1. La6P2Se3S [C2]: HSE06 heat of formation -2.15 eV atom⁻¹
2. LuCuIn3 [I4mm]: MS-PBEl (remark: doubtful: it includes the strain energy of another functional's geometry) heat of formation -0.19 eV atom⁻¹
3. ordered HfGa0.5Al1.5 [R-3m]: r²SCAN heat of formation -0.51 eV atom⁻¹
4. BeCd2ZnSe4 [R3m]: PET-OMAD-S (machine-learned potential) heat of formation -0.58 eV atom⁻¹